Calculated properties

Q: What does r2SCAN+rVV10 give for rhombohedral AlF3(10-14) on cubic SiGe(110)?
A: The interface separation energy is 0.63 J/m², the shortest nearest-neighbor distance across the interface is 1.85 Å and the interface dipole potential step ΔV is 1.20 eV.

Task: estimate the r2SCAN+rVV10 result for hexagonal AlN(10-10) on hexagonal Ru(10-10) (remark: an idealized interface; this method failed its lab check).
Answer: static (relaxed-ion) inverse interfacial capacitance -1.6 m²/F and interface contribution to EOT (relaxed ions) -0.6 Å

Task: estimate the r2SCAN+rVV10 with HSE06 band edges result for Fd-3m HfW2(110) on I-42d CuInS2(110) (remark: this method failed a lab check: a barrier's change between two metals on one substrate).
Answer: Schottky barrier Φn 0.14 eV and Schottky barrier Φp 1.05 eV

Task: estimate the r2SCAN+rVV10 with HSE06 band edges result for the hexagonal Ti3SiC2(0001)/orthorhombic InGaN2(100) [wurtzite (11-20)] contact (remark: this method failed a lab check: a barrier's change between two metals on one substrate).
Answer: Schottky barrier Φn -0.18 eV and Schottky barrier Φp 1.77 eV